DFT results

Within optB88-vdW//r²SCAN+rVV10, the reaction [C2H5O]* + HfCl4 → Cl* + [C2H5O]HfCl3 at a full inhibitor layer of ethanol (bound by EtOH → C2H5O* + ½ H2; 7.8 per nm²), less one molecule per cell, on uncovered cubic TaN(100) in a distorted form (slab cell with a surface area of 1.54 nm²) (remark: not checked against measurements; in the adsorbed product the ligand only bridges to the surface; its electronic state is in doubt; the ideal slab's distortion is peculiar to this cell) is found to have an E(adsorbed products) − E(separated reactants) of 1.37 eV.

Within ωB97M-V//r²SCAN+rVV10, the reaction O-H* + HfCl4 → O-HfCl3* + HCl at a full inhibitor layer of benzotriazole (bound by benzotriazole + OH* → C6H4N3* + H2O; 4.2 per nm²), less one molecule per cell, on a-HfO₂ slab with 6.7 surface OH per nm² (slab cell with a surface area of 1.19 nm²) (remark: not checked against measurements; one patch of a glass that a learned potential made) is found to have a ΔE, separated reactants → separated products of -0.91 eV.

Within optB88-vdW//r²SCAN+rVV10, the reaction Ru(dmpd)* + H2 → RuH(dmpd)* + H* (with that H on an atom that held the fragment) on amorphous Ta₂O₅ surface with 4.7 OH per nm², after ligand-exchange chemisorption O-H* + Ru(dmpd)2 → O-Ru(dmpd)* + Hdmpd (slab cell with a surface area of 1.27 nm²) (remark: not checked against measurements; one patch of a glass that a learned potential made; the precursor's own reaction is doubtful; the slab has a lower form) is found to have an E(adsorbed products) − E(separated reactants) of 0.74 eV.

Within rev-vdW-DF2//r²SCAN+rVV10, the reaction Ge-H* + MoO2Cl2 → Ge-(MoO2Cl2·H)* on Si₀.₅Ge₀.₅(100) terminated with OH on the Si atom and H on the Ge atom of every dimer, on alternate sides of the row (slab cell with a surface area of 1.22 nm²) (remark: not checked against measurements; one random arrangement of the alloy) is found to have an E(adsorbed products) − E(separated reactants) of -0.52 eV.

The reaction Hf(NMe2)4 → C8H23HfN4* + H* (by C-H scission; Hf(NMe2)4 = tetrakis(dimethylamido)hafnium) at a full inhibitor layer of pyridine (bound by pyridine → C5H4N* + ½ H2; 4.2 per nm²) on bare Pt(111) slab (slab cell with a surface area of 1.67 nm²) was studied in optB88-vdW//r²SCAN+rVV10 (remark: not checked against measurements; a product has no bond to the surface, and might desorb; the inhibitors move aside, over an unknown barrier), where its E(adsorbed products) − E(separated reactants) equals 0.68 eV.

Within r²SCAN+rVV10, the reaction C5H14NSi* → CH2* + C4H12NSi* at a full inhibitor layer of (dimethylamino)trimethylsilane (bound by SiMe3(NMe2) → SiC5H14N* + ½ H2; 1.9 per nm²) on bare Cu(110) slab (slab cell with a surface area of 1.08 nm²) (remark: this method missed its lab check on layers' densities and losses; the products may lie far above their lowest places) is found to have an energy change of reaction, with the products still adsorbed of 1.19 eV.

Within optB88-vdW//r²SCAN+rVV10, the reaction [C2H3O2]* + CoCp(CO)2 → [C2H3O2]Co(C5H5)(CO)* + CO (CoCp(CO)2 = dicarbonyl(cyclopentadienyl)cobalt) at a full inhibitor layer of acetic acid (bound by AcOH + OH* → C2H3O2* + H2O; 3.4 per nm²) on a-SiO₂ slab with 4.1 surface OH per nm² (slab cell with a surface area of 1.45 nm²) (remark: not checked against measurements; one patch of a glass that a learned potential made; the slab has a lower form) is found to have an E(adsorbed products) − E(separated reactants) of 1.00 eV and a ΔE, separated reactants → separated products of 1.38 eV.

The reaction MoCl5 → MoCl4* + Cl* at a full inhibitor layer of imidazole (bound by imidazole → C3H3N2* + ½ H2; 6.1 per nm²), less one molecule per cell, on bare W(110) slab (slab cell with a surface area of 1.48 nm²) was studied in optB88-vdW//r²SCAN+rVV10 (remark: not checked against measurements; the inhibitors move aside, over an unknown barrier), where its E(adsorbed products) − E(separated reactants) equals -3.04 eV.

Within r²SCAN+rVV10, the reaction [C2H3O2]* + Ru(EtCp)2 → EtCp* + [C2H3O2]Ru(EtCp)* (Ru(EtCp)2 = bis(ethylcyclopentadienyl)ruthenium) at a full inhibitor layer of acetic acid (bound by AcOH + OH* → C2H3O2* + H2O; 4.1 per nm²), less one molecule per cell, on a-MoO₃ with 4.1 OH/nm² (Mo native oxide model) (slab cell with a surface area of 1.46 nm²) (remark: not checked against measurements; a structure isn't fully relaxed; one patch of a glass that a learned potential made; the reference layer relaxed to a lower form) is found to have an E(adsorbed products) − E(separated reactants) of 1.28 eV.

The reaction MoF6 → MoF5* + F* on H/Ru(0001) (θ = 1 ML, fcc hollows) (slab cell with a surface area of 1.01 nm²) was studied in rev-vdW-DF2//r²SCAN+rVV10 (remark: not checked against measurements), where its E(adsorbed products) − E(separated reactants) equals 1.22 eV.

The reaction MoF6 → MoF4* + F* + F* at a full inhibitor layer of trimethoxy(propyl)silane (bound by Si(nPr)(OMe)3 → SiC5H13O2* + CH2O* + ½ H2; 2.0 per nm²) on bare Mo(110) (1.54 nm² cell) was studied in r²SCAN+rVV10 (remark: not checked against measurements; the inhibitors move aside, over an unknown barrier), where its E(adsorbed products) − E(separated reactants) equals -3.80 eV.

The reaction Hf(MeCp)2Me(OMe) → C14H19HfO* + H* (by C-H scission; Hf(MeCp)2Me(OMe) = methoxo(methyl)bis(methylcyclopentadienyl)hafnium) on bare TiSi₂ (C54) (001) (slab cell with a surface area of 1.57 nm²) was studied in r²SCAN+rVV10 (remark: not checked against measurements; the slab has a lower form), where its E(adsorbed products) − E(separated reactants) equals -2.03 eV.